[harmonic transition-state theory on optB88-vdW//rev-vdW-DF2] the reaction Si3H8* → SiH3SiHSiH3* + H* on Si-terminated Mo3Si(110) precovered with 5.9 I per nm², 1.35 nm² cell (remark: the same calculation in rev-vdW-DF2 missed its lab check on clean surfaces' barriers; an adsorbate has partly split; the layer rearranges into a higher form than its reference, and a lower one may exist): log10 of the reverse rate coefficient in s⁻¹ per surface site at 300 °C, for unit coverages of the reacting species = 11.3
[harmonic transition-state theory on r2SCAN+rVV10//rev-vdW-DF2] dissociation of adsorbed SiH3OC(CH3)(CHC(CH3)(O)) into acac* and SiH3* on Ru(10-11), acac: acetylacetonate (remark: the same calculation in rev-vdW-DF2 missed its lab check on barriers; the path may rise further; it probably has a faster way to split; only an estimate, as no saddle converged): log10 of the reverse rate coefficient in s⁻¹ per surface site at 300 °C, for unit coverages of the reacting species = -22.8, log10 of the probability of reaction per surface impingement from the gas at 300 °C = 0.0